Formula & Space group & Case & Theory & Surface energy per unit area [J m⁻²] \\
\hline
PbSnTe2 & R-3m & (10-11) surface & r2SCAN+rVV10 & 0.40 \\